Within PBE, the (11-20) surface of Mg2HgZnTe4 (R3m) (4.6 Å film) is found to have an electron affinity χ of 3.45 eV.

The (100) surface of ThOS (P4/nmm) (7.9 Å film) was studied in r2SCAN, where its electron affinity χ equals 2.59 eV.

The (0 1 0) surface of orthorhombic MgSrF₄ (Cmc2₁) (22.1 Å slab) was studied in PBE0@PBE, where its electron affinity χ equals 0.93 eV.

The (101̄1) surface of trigonal Zn₂CaSb₂ (P3̄m1) (10.4 Å slab) was studied in PBE, where its electron affinity χ equals 3.61 eV.

Experimentally, ZnS (phase not stated) has an electron affinity of 3.8 eV. Within LDA, the (101̄0) surface of 2H-ZnS (13.3 Å slab) is found to have an electron affinity χ of 4.29 eV.

Within HSE06, the (112̄0) surface of trigonal CuLiClBr (P3m1) (3.9 Å slab) is found to have an electron affinity χ of 2.17 eV.

In experiments on SnO2 (P42/mnm), the electron affinity is 4.45 eV. Within LDA, the (0 0 1) surface of rutile SnO₂ (6.5 Å slab) is found to have an electron affinity χ of 6.51 eV.

A (100) film of GeSiN2O (about 10 Å thick (on the ordered crystal's own axes), with Sb for the outermost N) was studied in PBE, where its electron affinity χ equals 3.36 eV.

A nanosheet of trigonal ordered InSe₀.₅S₀.₅ (P3̄m1) (3-layer-thick film) was studied in PBE+D3 (remark: doubtful), where its electron affinity χ equals 4.65 eV.

Within PBE, the (100) surface of In5P4As (I-4m2) (4.2 Å film) is found to have an electron affinity χ of 3.58 eV.

The (112̄0) surface of rhombohedral ordered K₀.₅Na₀.₅I (R3̄m) (9.4 Å slab) was studied in r2SCAN, where its electron affinity χ equals 1.62 eV.

In experiments on GeTe (R3m), the electron affinity is 4.2 eV (2e+20 carriers per cm³, from Al-Al2O3-GeTe junction, tunnelling). Within HSE06@PBE, a nanosheet of orthorhombic GeTe (Ibam) (2-layer-thick film) (remark: doubtful: the step to a band edge, which was taken from another method's bands, may not hold here) is found to have an electron affinity χ of 4.44 eV.

A nanosheet of monoclinic ordered Hf₀.₂₅Zr₀.₅Ti₀.₂₅Se₂ (P2/m) (1 ML) was studied in LDA, where its electron affinity χ equals 5.55 eV.

Within LAK, the (100) surface of MgHg2Te3 (I-4m2) (9.2 Å film) is found to have an electron affinity χ of 4.04 eV.

Within r2SCAN, the (010) surface of CuGaSSe (Cc) (11.7 Å film) is found to have an electron affinity χ of 4.10 eV.

Measurements on PbSe (Fm-3m) find an electron affinity of 4.2 eV. The (0 0 1) surface of rocksalt PbSe (Fm3̄m) (15.5 Å slab) was studied in r2SCAN, where its electron affinity χ equals 3.60 eV.